Calculated properties

When a neutral N interstitial in RuCo2NiAl4 (space group P4/mmm) (32-atom cell, from the pure elements) is calculated with DFT (LDA) (remark: doubtful: it includes the strain energy of another functional's geometry), the defect formation energy is 0.45 eV.